Calculated properties

Formula	Space group	Case	Theory	Electronic density of states near the Fermi level (within about 0.4 eV) [states/eV per atom]
trigonal sodium barium niobium oxide (NaBa3Nb2O9)	No. 164	F-for-O substitution (next to 2 Nb), 1 in every 18 substituted	SG4	0.443